DFT results

α-CaF₂, Bi_Ca defect, at the chemical-potential limit giving the lowest formation energy, Δμ(Bi) = 0 eV, Δμ(Ca) = -5.75 eV (elemental references) by r2SCAN with HSE06 band edges (remark: an unsure finite-size correction; not checked against measurements) => E_form at the VBM (q = +3) -6.48 eV, E_form at the VBM (q = +2) -5.92 eV, E_form at the VBM (q = -3) 25.05 eV
ScAl7N8 in Cm, Er on Sc's site, an ordered alloy, with chemical potentials relative to the elements of 0 eV for Er and 0 eV for Sc by r2SCAN with HSE06 band edges (remark: the guest's 4f shell is frozen; not checked against measurements) => E_form at the VBM (q = 0) 1.29 eV, E_form at the VBM (q = -1) 6.87 eV, E_form at the VBM (q = -2) 12.71 eV, ΔHf (EF = E_VBM + Eg/2) 1.29 eV
orthorhombic ZrPbO₃, Mo_Zr defect, at the chemical-potential limit giving the lowest formation energy, Δμ(Mo) = -1.9 eV, Δμ(Zr) = -6.26 eV (elemental references) by r2SCAN with HSE06 band edges (remark: not checked against measurements) => E_form at the VBM (q = +2) -3.75 eV, E_form at the VBM (q = +1) -1.52 eV, E_form at the VBM (q = 0) 1.03 eV, E_form at the VBM (q = -1) 3.77 eV, E_form at the VBM (q = -2) 7.71 eV, E_form at the VBM (q = -3) 11.26 eV
α-AlF₃ in R3̄c, Nb_Al defect, at the chemical-potential limit giving the lowest formation energy, Δμ(Nb) = -1.12 eV, Δμ(Al) = -4.14 eV (elemental references) by r2SCAN with HSE06 band edges (remark: not checked against measurements) => E_form at the VBM (q = +1) -4.63 eV, E_form at the VBM (q = 0) 1.41 eV, E_form at the VBM (q = -1) 10.13 eV, E_form at the VBM (q = -2) 21.00 eV, ΔHf (EF = E_VBM + Eg/2) 0.63 eV
cuprite (Cu₂O), Rh_Cu defect, at the chemical-potential limit giving the lowest formation energy, Δμ(Rh) = -0.08 eV, Δμ(Cu) = 0 eV (elemental references) by r2SCAN with HSE06 band edges (remark: the defect may not keep this charge in a larger cell; not checked against measurements) => E_form at the VBM (q = +2) 1.07 eV, E_form at the VBM (q = -2) 5.35 eV
ordered Ga₀.₅Al₀.₅Sb in P4̄m2, Asᵢ defect, ordered alloy, under the most favorable growth conditions for the defect, Δμ_As = -0.74 eV relative to the elemental phase by r2SCAN+rVV10 with HSE06 band edges (remark: a lower state may be missing; not checked against measurements) => E_form at the VBM (q = +1) 2.71 eV, E_form at the VBM (q = 0) 3.18 eV, E_form at the VBM (q = -1) 3.73 eV, ΔHf (EF = E_VBM + Eg/2) 3.18 eV
cristobalite-like GeSe2 in I-42d, Cu on Ge's site, in the growth that favours it most, with chemical potentials relative to the elements of -0.5 eV for Cu and -0.9 eV for Ge by r2SCAN+rVV10 with HSE06 band edges (remark: not checked against measurements) => E_form at the VBM (q = +3) 1.64 eV, E_form at the VBM (q = +2) 1.31 eV, E_form at the VBM (q = +1) 1.56 eV, E_form at the VBM (q = 0) 1.81 eV, E_form at the VBM (q = -1) 2.59 eV, E_form at the VBM (q = -2) 3.88 eV
C-type Sc₂O₃, Pd_Sc defect, Wyckoff 8a site with 6 O neighbours, mean distance 2.12 Å, chemical potentials set to the elemental phases by HSE06 hybrid DFT (remark: a hybrid suits this metal reservoir poorly; not checked against measurements) => E_form at the VBM (q = -3) 20.40 eV